Computed values

GGA-PBEsol run on Ti2W (I4/mmm, No. 139), (001) biaxial strain, ε = -3% finished: softest optical mode frequency at q = 0 (negative if unstable) = 182.3 cm^-1
GGA-PBEsol run on SnFe3Ge2 (P6/mmm), -0.5% uniaxial strain along [11-20] finished: softest optical mode frequency at q = 0 (negative if unstable) = 87.96 cm^-1
r²SCAN run on CsRb3Sr2Ca2As4 (Fmm2, No. 42), under an applied pressure of 0.5 GPa finished: softest optical mode frequency at q = 0 (negative if unstable) = 31.98 cm^-1, average electronic part of the relative permittivity = 5.315, directionally averaged long-wavelength refractive index = 2.305
DFT-LDA run on ZrIn2Ga (I4/mmm) finished: softest optical mode frequency at q = 0 (negative if unstable) = 89.47 cm^-1
GGA-PBEsol run on Mg2ScCu (P4mm, No. 99) finished: softest optical mode frequency at q = 0 (negative if unstable) = 141.7 cm^-1, 300 K lattice-scattering resistivity in the basal plane = 11.22 μΩ·cm, 300 K lattice-scattering resistivity along c = 13.92 μΩ·cm, electron-phonon coupling strength λ = 0.285, mean free path of electrons at 300 K = 9.817 nm
rev-vdW-DF2 run on Sn3Ge2C (I-4m2, No. 119) finished: softest optical mode frequency at q = 0 (negative if unstable) = 45.96 cm^-1
HSE run on Ag2CdSiSeTe3 (Cm, No. 8), -3.6% biaxial strain in (100), no Poisson relaxation finished: softest optical mode frequency at q = 0 (negative if unstable) = 20.62 cm^-1
PET-OMat-S (machine-learned potential) run on Au2SnSb (R-3m, No. 166), +1.5% biaxial strain in (11-20), no Poisson relaxation finished: softest optical mode frequency at q = 0 (negative if unstable) = 56.11 cm^-1
HSE run on Zn2TiPbO6 (R3) finished: softest optical mode frequency at q = 0 (negative if unstable) = 101.7 cm^-1
HISS run on Ti2ZnN (P63/mmc, No. 194), (0001) biaxial strain, ε = +2% finished: softest optical mode frequency at q = 0 (negative if unstable) = 88.13 cm^-1
HSE06+D3 run on CH2ClF (P21) finished: softest optical mode frequency at q = 0 (negative if unstable) = 41.77 cm^-1
r²SCAN run on V2Rh3 (Immm), at 4 GPa finished: softest optical mode frequency at q = 0 (negative if unstable) = 95.52 cm^-1
GGA-PBEsol run on PbSnS3 (C2/m, No. 12) finished: softest optical mode frequency at q = 0 (negative if unstable) = -46.54 cm^-1
DFT-LDA run on NbRh (P4/mmm, No. 123), (100) biaxial strain, ε = +0.8% finished: softest optical mode frequency at q = 0 (negative if unstable) = 157.6 cm^-1
r²SCAN run on BaInAlTe4 (P4/nbm, No. 125) finished: softest optical mode frequency at q = 0 (negative if unstable) = 31.57 cm^-1, average lattice thermal conductivity at 300 K = 1.607 W/(m·K), in-plane (⊥ c) lattice thermal conductivity at 300 K = 1.303 W/(m·K), phonon thermal conductivity along the c-axis at 300 K = 2.214 W/(m·K), isotopically pure lattice thermal conductivity κ_pure at 300 K, averaged over x, y and z = 1.620 W/(m·K)
r²SCAN run on MgZn3Se3Te (Pmm2, No. 25), fixed CdZn3Se3Te cell finished: softest optical mode frequency at q = 0 (negative if unstable) = 51.24 cm^-1
GGA-PBEsol run on Ta3Nb5Au2 (Amm2, No. 38), under an applied pressure of 8 GPa finished: softest optical mode frequency at q = 0 (negative if unstable) = 39.36 cm^-1
HSE run on LaRhCo2 (R-3m, No. 166) finished: softest optical mode frequency at q = 0 (negative if unstable) = -39.87 cm^-1
PET-OMat-S (machine-learned potential) run on SrCuO2 (Cmcm, No. 63), +2.4% shear, axes [010] and [001] finished: softest optical mode frequency at q = 0 (negative if unstable) = 83.11 cm^-1
GGA-PBEsol run on Lu3AuO6 (P-1, No. 2), fixed Lu3CuO6 cell finished: softest optical mode frequency at q = 0 (negative if unstable) = 73.08 cm^-1
r²SCAN run on Mg3Cd3Se5Te (P3m1, No. 156), -2.4% uniaxial strain parallel to [0001] finished: softest optical mode frequency at q = 0 (negative if unstable) = 21.69 cm^-1
GGA-PBEsol run on YSc3O6 (R-3, No. 148) finished: softest optical mode frequency at q = 0 (negative if unstable) = 134.6 cm^-1, average lattice thermal conductivity at 300 K = 9.095 W/(m·K), in-plane (⊥ c) lattice thermal conductivity at 300 K = 10.32 W/(m·K), phonon thermal conductivity along the c-axis at 300 K = 6.650 W/(m·K), isotopically pure lattice thermal conductivity κ_pure at 300 K, averaged over x, y and z = 9.097 W/(m·K)
r²SCAN run on AgAlSSe (I212121, No. 24) finished: softest optical mode frequency at q = 0 (negative if unstable) = 20.05 cm^-1, average lattice thermal conductivity at 300 K = 0.823 W/(m·K), isotopically pure lattice thermal conductivity κ_pure at 300 K, averaged over x, y and z = 0.825 W/(m·K)
r²SCAN+D3(BJ)-ATM run on HgHfCl6 (R-3, No. 148), +4.5% axial strain along [0001] at fixed cross-section finished: softest optical mode frequency at q = 0 (negative if unstable) = 44.59 cm^-1, average electronic part of the relative permittivity = 4.065, directionally averaged long-wavelength refractive index = 2.016, optical birefringence (extraordinary minus ordinary) = 0.084